Calculated properties

| Crystal | System | Theory | Remark | Result |
|---|---|---|---|---|
| interstitial hydrogen near the SiO2-on-Si0.5Ge0.5(001) interface, Si0.5Ge0.5 strained to Si | depth 2.1 Å in Si0.5Ge0.5 (interface 1), 2-fold Si coordination for q = +1, 1-fold for q = -1 | r2SCAN meta-GGA | one site in one model; its depth differs with its charge; the same calculation in HSE06 missed its lab check | trap energy ET − EV for the +1/-1 transition, with respect to the Si0.5Ge0.5 valence band 0.09 eV |
| silicon dangling bond backed by two Si and one Ge near the interface of HfO2/SiO2 on Si0.5Ge0.5(001) biaxially strained to Si | 0.6 Å from interface 1 into the Si0.5Ge0.5, whose upper (001) face abuts SiO2 | r2SCAN meta-GGA | one site in one model; the same calculation in HSE06 failed its lab check on Si and SiC | trap energy ET − EV for the 0/-1 transition, with respect to the Si0.5Ge0.5 valence band 0.10 eV |